Computed values

When CdAg2GeSeS3 (space group Pmn21) is calculated with r2SCAN meta-GGA, the magnetic moment is 0.0 μB/atom.

We ran HSE06 hybrid DFT on AlSI (space group P2/c) and found that its calculated band gap is 4.3 eV.

We ran r²SCAN+rVV10 on CsSnCl5 (space group P-1) and found that its calculated least direct gap is 3.17 eV.

We ran r²SCAN+U on FeNi4LiF12 (space group I41md) and found that its formation energy is -2.5 eV/atom.

We ran r2SCAN meta-GGA on CeCrFeB6 (space group Imm2) and found that its density is 6.32 g/cm³, its energy above competing phases is 9 meV/atom, its cohesive energy is 6.00 eV/atom and its states at Fermi level is 0.44 per eV per atom.

When EuB2O3F2 (space group Pnc2) is calculated with r2SCAN meta-GGA (remark: the magnetic order is undecided), the magnetic moment is 0.9 μB/atom.

When cubic perovskite MgKBr3 is calculated with G0W0 from r²SCAN, the calculated excess of the least direct gap over the band gap by G0W0, before the exciton is 0.47 eV.

We ran r2SCAN meta-GGA on Mn3CrLi5Sb4 (space group Cm) and found that its magnetic moment is 0.0 μB/atom.

When Sn2Li9Si (space group Pm) is calculated with r2SCAN meta-GGA, the formation energy is -0.4 eV/atom.

When CrVF4 (space group C2/m) is calculated with r2SCAN meta-GGA, the largest atomic moment is 3.10 μB, the magnetisation is 0.00 T and the lead of parallel spins over the best other order is -3.5 meV per magnetic atom.

When Be2CaN2 (space group I4/mcm) is calculated with r²SCANh, the magnetic moment is 0.0 μB/atom.

When RbCd2Zn2Sb3 (space group R-3m) is calculated with r²SCAN+rVV10, the formation energy is -0.2 eV/atom.